Calculated properties

* h-BN in P6₃/mmc, hexagonal, C on the N site complexed with a B-on-N antisite, at the measured lattice, charge 0, spin 1/2, about C1 symmetry, nucleus: N with 3 B at 1.47 to 1.48 Å, 2.76 Å from the atom with the most spin: HSE06 hybrid DFT (remark: the sign means little, as η is near 1) ¹⁴N nuclear quadrupole coupling constant -0.48 MHz, electric field gradient asymmetry parameter 0.94
* GaN (P63mc) with Pb on 1.39% of the Ga sites (6.1×10²⁰ cm⁻³), periodic array of neutral dopants, at the undoped r2SCAN lattice, no spin-orbit coupling: TASK on r2SCAN geometries (remark: not checked against measurements) calculated first moment of the majority-spin Pb s-derived in-gap band, measured from the VBM 2.11 eV, calculated majority-spin Pb s gap-level bottom above the VBM 1.96 eV, calculated top of the majority-spin-channel Pb s defect band in the gap, referenced to the VBM 2.15 eV, occupation of the majority-spin Pb s level in the band gap 100 %, fraction of the majority-spin Pb s in-gap state localized on Pb 32 %
* Al₂O₃, recoiling Al atom, corundum, CN = 6 (O), 190 atoms, 0 K, PKA direction [0.22 -0.47 0.25 1], 41° off a PKA-to-ligand vector, impact parameter b = 0.7 Å to Al 2.6 Å ahead: r2SCAN molecular dynamics (remark: this method missed its lab check in oxides; an atom ends near the limit at which its site counts as vacant; not every stronger kick left damage) displacement threshold energy Ed for creating a Frenkel pair of any atom 37.4 eV
* zinc-blende SZn in F4̄3m, cubic, diffusion of interstitial La, path: the lowest for long-range travel, charge +3: r2SCAN meta-GGA (remark: not checked against measurements) lowest principal value of the elastic dipole difference, saddle point minus orientation-averaged ground state (positive = expansive) -3.1 eV, ΔP2 (ΔP1 ≤ ΔP2 ≤ ΔP3), principal values of the saddle-point elastic dipole minus the orientation-averaged ground-state dipole, positive = expansive -0.4 eV, largest eigenvalue of ΔPij = Pij(saddle) − ⟨Pij(ground state)⟩ averaged over orientations (positive for lattice expansion) 8.1 eV
* Os in P6₃/mmc, hexagonal, free-standing 0.65 nm thick (0001) film, slab of 3 atomic layers, ordered O adlayer (7.7 atoms/nm²) on the top surface: PBEsol on rescaled r2SCAN geometries (remark: this method missed its lab check on elements' work functions) work function Φ averaged over both faces 5.44 eV
* Ga vacancy near the interface of coherently strained Al₀.₂₅Ga₀.₇₅N on GaN(0001), 1.0 Å inside GaN from its Ga-polar (0001) interface with Al₀.₂₅Ga₀.₇₅N (interface 1), bonded to 4 N: HSE06 hybrid DFT (remark: one site in one model) integrated spin density in charge state -1 2 μ_B, d(N–N), shortest across the vacancy in the -1 charge state 3.45 Å, highest Hirshfeld atomic spin density, on N, q = -1 0.74 μ_B
* V_As + H near the Al₂O₃/In₀.₅Ga₀.₅As(001) interface with cation termination, d = 4.9 Å into In₀.₅Ga₀.₅As, measured from interface 1 (Al₂O₃ on the upper, cation-terminated (001) face of In₀.₅Ga₀.₅As): TASK (remark: one site in one model; shallow levels aren't counted) charge state stable throughout the band gap of In₀.₅Ga₀.₅As 0.00 e
* the reaction 5 Ti(N(CH3)2)2Cl2(g) + 19 SiH2Cl2(g) → Ti5Si3(s) + 16 SiHCl3(g) + 10 CH3NCH2(g) + 16 H2(g): rev-vdW-DF2 (remark: this method missed its lab check, putting depositions too far uphill) reaction energy (electronic) 15.57 eV, Gibbs free energy of reaction at 200 °C and 1 bar partial pressure of each gas 3.53 eV, Gibbs free energy of reaction at 300 °C and 1 bar partial pressure of each gas 1.48 eV, Gibbs free energy of reaction at 400 °C and 1 bar partial pressure of each gas -0.60 eV
* Si0.5Ge0.5(100)-(2×1), with one H on each dimer atom, etch step (*Ge)2(*SiH)Ge• + NF3(g) → (*Ge)2(*SiH)GeF + NF2(g) (the dangling bond taking F from NF3), 1.22 nm² cell: transition-state theory on rev-vdW-DF2//r2SCAN+rVV10 (remark: r2SCAN+rVV10 missed its lab check on barriers; one random arrangement of the alloy; semilocal DFT tends to lower or remove radicals' barriers) decadic logarithm of the barrier-crossing frequency per vacant site in s⁻¹ from the gas at 1 Torr and 25 °C 4.2, decadic logarithm of the barrier-crossing frequency per vacant site in s⁻¹ from the gas at 1 Torr and 250 °C 3.8, decadic logarithm of the barrier-crossing frequency per vacant site in s⁻¹ from the gas at 1 Torr and 600 °C 3.8
* AlN(101̄0) with coadsorbed OH and H, one on each first-layer Al and N atom, respectively, Si atom (bonded to 4 Cl, and to 2 O of the surface) of intact adsorbed SiCl4, areal coverage of 1.08 per square nanometer: r2SCAN ΔSCF on r2SCAN+rVV10 geometries (remark: its lab check passed, but had no case like this; the surface is metastable, as it has a lower form; at best metastable, as a reacted form is lower) Si 2p3/2 core ionization energy (relative to the vacuum level of the surface with no adsorbate, calibrated using one experimental peak) 108.05 eV
* the reaction SiH2I2* → SiH2I* + I* on Si-terminated NbSi2(10-12) precovered with 7.8 CH3O per nm², 1.53 nm² cell: harmonic transition-state theory on rev-vdW-DF2 (remark: this method missed its lab check on clean surfaces' barriers; the surface itself rearranges; the layer rearranges into a higher form than its reference, and a lower one may exist; an adsorbed state may be short-lived; the saddle has no imaginary mode on a rigid slab) log10 of the site-normalized backward rate constant in s⁻¹ at unit coverages, 300 °C -6.7
* rutile O₂Sn, Nb on the Sn site complexed with In on the Sn site, spin-1/2 center with charge +1, near-Cs symmetry: HSE06 hybrid DFT total indium spin population -0.01 electrons, total niobium spin population 0.00 electrons, total oxygen spin population 1.02 electrons, total tin spin population -0.02 electrons
* TiO₂(101) (anatase, clean surface), O atom (bonded to Mo) of intact adsorbed MoOCl4, areal coverage of 0.86 per square nanometer: r2SCAN+rVV10 (remark: partly dissociated, with a bond stretched by over 18%; at best metastable, as a reacted form is lower) O-Mo bond distance 1.66 Å, perpendicular height above the outermost heavy atom of the adsorbate-free substrate 2.2 Å
* monoclinic (P21/c) ZrO2 with Pr on 18.8% of the cation sites and compensating vacancies on 4.69% of the O sites, stress-free, one quasi-random Zr26Pr6O61 cell: r2SCAN+rVV10 average effective coordination number of Pr 6.6, mean bond distance of Pr to its bonded neighbours 2.377 Å, average effective coordination number of Zr 6.3, mean bond distance of Zr to its bonded neighbours 2.134 Å, average effective coordination number of O 3.2, mean bond distance of O to its bonded neighbours 2.157 Å
* amorphous indium-gallium oxide (1:2 In:Ga), O atom (bonded to 1 In and 3 Ga; to 3 Ga without the defect; 3.13 Å from the defect) at an O vacancy with one H 4.3 Å away (charge +1; as H on metal; the missing O was bonded to 1 In and 2 Ga; the metals nearest to the vacant site are Ga at 1.9 Å, In at 2.0 Å, Ga at 2.3 Å, In at 2.9 Å and Ga at 3.5 Å): r2SCAN meta-GGA (remark: such values missed their lab check; a learned potential made the glass) ¹⁷O quadrupole coupling constant (C_Q) -1.80 MHz, quadrupolar asymmetry parameter ηQ 0.55
* Si₂N₂O (amorphous, surface groups per nm²: 1.7 NH₂, 3.4 OH, 3.4 NH), etch step (*N)(*O)2SiF + HCl(g) → (*N)(*O)SiClF + *OH (HCl breaking the Si-O back bond), at the Si initially bonded to F (1.59 Å), O (1.62 Å), O (1.62 Å) and N (1.70 Å), breaking its 1.62 Å bond, 1.18 nm² cell: r2SCAN+rVV10 (remark: one patch of a glass that a learned potential made; one site of one small amorphous model; the surface is metastable, as it has a lower form) Si-Cl distance at the transition state (a bond that the reaction forms) 2.80 Å, O-H distance at the transition state (a bond that the reaction forms) 1.05 Å, scissile Cl–H bond length in the transition structure 1.85 Å, scissile Si–O bond length in the transition structure 1.74 Å
* bilayer of GaSe-type Ga2SeTe (Se-Ga-Ga-Te from the bottom) sliding from AbbA BccB to AbbA CaaC stacking, sites labeled bottom to top, uppercase for anions and lowercase for cations: DFT-LDA (remark: not checked against measurements; the LDA lacks long-range dispersion) interlayer binding energy (in AbbA BccB stacking) 10.01 meV/Å²
* non-crystalline HfO₂, one triplet O2 molecule, at the minimum-energy site of one simulation cell, centre 2.08 Å from the closest atom of the guest-free glass, closest contact O···O = 2.29 Å: r2SCAN on r2SCAN+rVV10 geometries (remark: not checked against measurements; a learned potential made the glass; bonds of the glass change; the search can miss sites where the gas takes an electron or reacts; the gas is partly an ion, which semilocal DFT favours) incorporation energy E_inc (free-gas reference, negative means bound) 1.42 eV
* (001) SnF₄ surface, reaction Sn* + 4 F* + Hacnac(g) → Sn vacancy + SnF3(acnac)(g) + HF(g) (acnac = 4-iminopent-2-en-2-olate) at a top Sn atom (originally bonded to 6 F), A = 1.65 nm² per surface cell: RPBE//r2SCAN+rVV10 (remark: r2SCAN+rVV10 missed its lab check on which materials etch) overall reaction energy, normalized per atom removed 1.16 eV
* the gas-phase ligand exchange RhCl(PF3)2 + SiH(CH3)3 → RhH(PF3)2 + SiCl(CH3)3: ωB97X-D3(BJ) molar reaction entropy ΔrS at T = 298 K and p = 1 bar 4.0 J/(mol K), ΔZPE of reaction -3.1 kJ mol⁻¹
* zircon-type HfO₄Si, Ti on the Hf site, charge -2, spin 1, about Cs symmetry, nucleus: Si with 4 O at 1.60 to 1.64 Å, 3.66 Å from the atom with the most spin, mean of 2 alike: PBEsol on HSE06 geometries net spin within the atom's Voronoi cell 0.005 electrons
* reaction ScCp3(g) + 1/2 Si2Cl6(g) + 3 H2(g) → ScSi(s) + 3 CpH(g) + 3 HCl(g): RPBE//rev-vdW-DF2 (remark: this method missed its lab check, putting depositions too far uphill) reaction energy (electronic) 2.81 eV, Gibbs free energy of reaction at 200 °C and 1 bar partial pressure of each gas 1.53 eV, Gibbs free energy of reaction at 300 °C and 1 bar partial pressure of each gas 1.23 eV, Gibbs free energy of reaction at 400 °C and 1 bar partial pressure of each gas 0.96 eV
* the reaction Ni(acac)2* → Ni(acac)* + acac* on Al/Ni-terminated NiAl(110) precovered with 3.0 C2H5 per nm², 1.64 nm² cell, acac: acetylacetonate: r2SCAN+rVV10//rev-vdW-DF2 (remark: the same calculation in rev-vdW-DF2 missed its lab check on clean surfaces' barriers; the path may rise further; only an estimate, as no saddle converged) transition-state energy relative to the adsorbed reactant 0.62 eV, transition-state energy referenced to the vapor-phase reactant -1.68 eV
* reaction Al(Me-amd)I* → Al(Me-amd)* + I* on Al/Cu-terminated η2-CuAl(001) (axes b < c < a), Me-amd: N,N'-dimethylacetamidinate: harmonic transition-state theory on optB88-vdW//rev-vdW-DF2 (remark: the same calculation in rev-vdW-DF2 missed its lab check on barriers; the saddle has no imaginary mode on a rigid slab) log10(k1/s⁻¹), forward step, T = 200 °C 6.8, log10(k1/s⁻¹), forward step, T = 300 °C 7.8, log10(k1/s⁻¹), forward step, T = 400 °C 8.5, log10 of the site-normalized backward rate constant in s⁻¹ at unit coverages, 300 °C 12.4